Ca7SnNb8F48 (space group No. 1) by DFT-r2SCAN → volume 18.5 Å³/atom
NiZnAs (space group No. 129), (111) face, non-spin-polarized by DFT-r2SCAN → work function 4.69 eV
Pd5AgAu3In (space group No. 12), (40-3) face by DFT-r2SCAN → surface energy 1.17 J/m2
KLiPt3Zn2Ga3 (space group No. 129) by r²SCAN+rVV10 → formation energy -0.53 eV/atom
NiIrGe3 (space group No. 62) by DFT-r2SCAN → net magnetic moment 0.00 μB/atom
β-Nb2N (space group P-31m), dilute Al solute by DFT-r2SCAN → heat of solution of Al on Nb's site 0.83 eV, heat of solution of Al on Nb's site at saturation 1.70 eV, change of volume by one atom of Al on Nb's site -2.4 Å³, binding energy of Al on Nb's site with a vacancy 0.65 eV
TlTaO3 (space group No. 221) by DFT-PBEsol → volume 13.1 Å³/atom
CsKAgSeCl (space group No. 36) by DD-RSH-CAM with spin-orbit coupling → theoretical band gap 2.47 eV
TiF4 (titanium(IV) fluoride) (space group No. 1), (-111) face by r²SCAN+U+rVV10 → surface energy 0.19 J/m2
IrPS (space group No. 198) by DFT-r2SCAN → electronic permittivity by r2SCAN 12.96
SrMgSbBr (space group R-3m) by HSE06 with spin-orbit coupling where it matters, at 300 K → density-of-states mass of the holes in HSE06 0.81 mₑ
ordered W0.5Mo0.5Te2 (space group No. 187) by r²SCAN+rVV10 → shear modulus 31 GPa, Young's modulus 74 GPa